Calculated properties

We ran r2SCAN+rVV10 on K2SrMgCl6 [P21/c] and found that its average net Bader charge per K atom is 0.87 e, its average net Bader charge per Sr atom is 1.62 e, its average net Bader charge per Mg atom is 1.75 e and its average net Bader charge per Cl atom is -0.85 e.

We ran DFT (r2SCAN) on MnRhIr$_{4}$ [C2/m] and found that its average net Bader charge per Mn atom is 0.97 e, its average net Bader charge per Rh atom is -0.02 e and its average net Bader charge per Ir atom is -0.24 e.

We ran DFT (r2SCAN) on Au$_{4}$Zn$_{3}$ [R-3m] and found that its average net Bader charge per Au atom is -0.47 e and its average net Bader charge per Zn atom is 0.63 e.

When CsMgPuF$_{6}$ [Imma] is calculated with r2SCAN+U, the average net Bader charge per Cs atom is 0.93 e, the average net Bader charge per Mg atom is 1.79 e, the average net Bader charge per Pu atom is 2.33 e and the average net Bader charge per F atom is -0.84 e.

When LaRuZnGa$_{2}$ [P4/mmm] is calculated with DFT (r2SCAN), the average net Bader charge per La atom is 1.43 e, the average net Bader charge per Ru atom is -1.07 e, the average net Bader charge per Zn atom is -0.10 e and the average net Bader charge per Ga atom is -0.13 e.

We ran DFT (r2SCAN) on CaCdP$_{2}$O$_{7}$ [P-1] and found that its average net Bader charge per Ca atom is 1.69 e, its average net Bader charge per Cd atom is 1.44 e, its average net Bader charge per P atom is 3.87 e and its average net Bader charge per O atom is -1.55 e.

When La$_{3}$Ni$_{2}$Si$_{2}$N$_{3}$ [I4/mmm] is calculated with DFT (r2SCAN), the average net Bader charge per La atom is 1.76 e, the average net Bader charge per Ni atom is -0.55 e, the average net Bader charge per Si atom is 0.88 e and the average net Bader charge per N atom is -1.99 e.

We ran DFT (r2SCAN) on AgSeF$_{6}$ [P312] and found that its average net Bader charge per Ag atom is 1.04 e, its average net Bader charge per Se atom is 2.64 e and its average net Bader charge per F atom is -0.61 e.

When Ca$_{5}$Pt$_{2}$Au$_{2}$ [Cmce] is calculated with DFT (r2SCAN), the average net Bader charge per Ca atom is 1.36 e, the average net Bader charge per Pt atom is -1.85 e and the average net Bader charge per Au atom is -1.56 e.

We ran r2SCAN+U on Eu$_{2}$VO$_{4}$ [C2/m] and found that its average net Bader charge per Eu atom is 1.75 e, its average net Bader charge per V atom is 1.99 e and its average net Bader charge per O atom is -1.37 e.

We ran r2SCAN+U on CaMn(SO$_{4}$)$_{2}$ [C2/m] and found that its average net Bader charge per Ca atom is 1.70 e, its average net Bader charge per Mn atom is 1.65 e, its average net Bader charge per S atom is 4.10 e and its average net Bader charge per O atom is -1.44 e.

When C$_{12}$H$_{22}$F$_{3}$OP [Cc] is calculated with r2SCAN+rVV10, the average net Bader charge per C atom is 0.00 e, the average net Bader charge per H atom is 0.04 e, the average net Bader charge per P atom is 2.54 e, the average net Bader charge per O atom is -1.24 e and the average net Bader charge per F atom is -0.69 e.